Simulation summary

crystal, system, theory, remark, result
Mo(110) (clean surface), "ordered monolayer of the amine C12H27N (R-NH2 → RNH2*, R = dodecyl)", BEEF-vdW on rev-vdW-DF2 geometries, "not checked against measurements; a small difference, which magnifies errors", "ΔE per added molecule (3.58 → 4.09 molecules/nm², ΔE < 0 favorable) 0.1 eV; ΔE per added molecule (4.09 → 4.77 molecules/nm², ΔE < 0 favorable) -2.3 eV"
a-Si₃N₄ with 4.3 NH₂/nm² and 4.3 NH/nm², "inhibitor layer of HCOOH (bound by HCOOH + NH2* → CHO2* + NH3), 1.16 nm² cell", HSE06-D3(BJ)//r²SCAN+rVV10, r2SCAN+rVV10 missed its lab check on layers' densities and losses; one patch of a glass that a learned potential made; the slab has a lower form, reaction energy per molecule for raising the grafting density from 0 to 0.9 nm⁻² -0.67 eV; reaction energy per molecule for raising the grafting density from 0.9 to 1.7 nm⁻² -0.43 eV; reaction energy per molecule for raising the grafting density from 1.7 to 2.6 nm⁻² -0.39 eV; reaction energy per molecule for raising the grafting density from 2.6 to 3.4 nm⁻² -0.29 eV; reaction energy per molecule for raising the grafting density from 3.4 to 4.3 nm⁻² -0.32 eV
clean (100)-oriented TiN surface, "inhibitor layer of 1,3-dimethylimidazol-2-ylidene (bound by IMe → C5H7N2* + ½ H2), 1.78 nm² cell", r²SCAN+rVV10, this method missed its lab check on layers' densities and losses, reaction energy per molecule for raising the grafting density from 3.4 to 3.9 nm⁻² -0.03 eV
bare (0001) face of ruthenium, "inhibitor layer of 1-hexyne (bound by BuCCH → C6H9* + ½ H2), 1.57 nm² cell", rev-vdW-DF2//r²SCAN+rVV10, r2SCAN+rVV10 missed its lab check on layers' densities and losses, reaction energy per molecule for raising the grafting density from 4.4 to 5.1 nm⁻² -1.65 eV; reaction energy per molecule for raising the grafting density from 5.1 to 5.7 nm⁻² -1.95 eV; reaction energy per molecule for raising the grafting density from 5.7 to 6.3 nm⁻² -1.54 eV; reaction energy per molecule for raising the grafting density from 6.3 to 7 nm⁻² 1.76 eV
a-SiO₂ with a surface OH coverage of 4.1 per nm², "inhibitor layer of HCOOH (bound by HCOOH + OH* → CHO2* + H2O), 1.45 nm² cell", HSE06-D3(BJ)//r²SCAN+rVV10, r2SCAN+rVV10 missed its lab check on layers' densities and losses; one patch of a glass that a learned potential made; the slab has a lower form, reaction energy per molecule for raising the grafting density from 0 to 0.7 nm⁻² -0.06 eV; reaction energy per molecule for raising the grafting density from 0.7 to 1.4 nm⁻² 0.20 eV; reaction energy per molecule for raising the grafting density from 1.4 to 2.1 nm⁻² 0.25 eV; reaction energy per molecule for raising the grafting density from 2.1 to 2.8 nm⁻² 0.31 eV; reaction energy per molecule for raising the grafting density from 2.8 to 3.4 nm⁻² 0.39 eV
Cu(100) (clean surface), "ordered monolayer of the alkyne C14H26 (R-C≡CH → RCC* + ½ H2, R = dodecyl)", optB88-vdW on rev-vdW-DF2 geometries, "not checked against measurements; a small difference, which magnifies errors", "ΔE per added molecule (3.94 → 4.51 molecules/nm², ΔE < 0 favorable) -1.8 eV; ΔE per added molecule (4.51 → 5.26 molecules/nm², ΔE < 0 favorable) -2.4 eV"
a-Al₂O₃ with a surface OH coverage of 7.2 per nm², "inhibitor layer of (3-aminopropyl)triethoxysilane (bound by APTES + OH* → SiC9H22NO3* + H2O), 1.11 nm² cell", ωB97M-V//r²SCAN+rVV10, r2SCAN+rVV10 missed its lab check on layers' densities and losses; another form of the layer is likelier; one patch of a glass that a learned potential made; some protons have moved; the full layer is unfavourable at 200 °C and 100 Pa; the slab has a lower form, reaction energy per molecule for raising the grafting density from 1.8 to 2.7 nm⁻² -0.40 eV; reaction energy per molecule for raising the grafting density from 2.7 to 3.6 nm⁻² 0.97 eV
bare (110) face of tungsten, "inhibitor layer of pinacolborane (bound by HBpin → BC6H12O2* + ½ H2), 1.48 nm² cell", rev-vdW-DF2//r²SCAN+rVV10, r2SCAN+rVV10 missed its lab check on layers' densities and losses; its electronic state is in doubt; this form may be reached only by further steps, reaction energy per molecule for raising the grafting density from 2.7 to 3.4 nm⁻² 3.34 eV
bare wurtzite ZnO(10-10), "ordered monolayer of the phosphonic acid C18H39O3P (R-PO(OH)2 → RPO3H* + H*, R = octadecyl, H* on a surface anion)", optB88-vdW on rev-vdW-DF2 geometries, "not checked against measurements; a small difference, which magnifies errors; at one density or more, protons moved, so the layer isn't quite the equation's product", "ΔE per added molecule (2.39 → 2.98 molecules/nm², ΔE < 0 favorable) -5.2 eV"
amorphous HfO2 with 6.7 OH per nm², "inhibitor layer of tris(dimethylamino)(methyl)silane (bound by SiMe(NMe2)3 + H* → SiC5H15N2* + C2H7N), 1.19 nm² cell", ωB97M-V//r²SCAN+rVV10, r2SCAN+rVV10 missed its lab check on layers' densities and losses; one patch of a glass that a learned potential made; this layer may not form, reaction energy per molecule for raising the grafting density from 0 to 0.8 nm⁻² -1.42 eV; reaction energy per molecule for raising the grafting density from 0.8 to 1.7 nm⁻² -1.58 eV; reaction energy per molecule for raising the grafting density from 1.7 to 2.5 nm⁻² -0.66 eV
bare (111)-oriented Cu₂O surface, "ordered monolayer of the amine C6H7N (R-NH2 → RNH2*, R = phenyl)", rev-vdW-DF2, "not checked against measurements; a non-stoichiometric surface may be more stable; a small difference, which magnifies errors; at one density or more, not every molecule is bonded to the surface; at one density or more, includes a rearrangement of the surface", "ΔE per added molecule (3.23 → 4.84 molecules/nm², ΔE < 0 favorable) -0.6 eV"
clean TiO₂ anatase (101), "ordered monolayer of the phosphonic acid C2H7O3P (R-PO(OH)2 → RPO3H* + H*, R = ethyl, H* on a surface anion)", r²SCAN+rVV10 on rev-vdW-DF2 geometries, "not checked against measurements; a small difference, which magnifies errors", "ΔE per added molecule (2.58 → 3.45 molecules/nm², ΔE < 0 favorable) -2.2 eV"
bare (001) surface of the monoclinic polymorph of WO₃, "ordered monolayer of the thiol C12H26S (R-SH → RS* + H*, R = dodecyl, H* on a surface anion)", rev-vdW-DF2, "not checked against measurements; a small difference, which magnifies errors; at one density or more, protons moved, so the layer isn't quite the equation's product", "ΔE per added molecule (1.84 → 3.69 molecules/nm², ΔE < 0 favorable) -1.9 eV"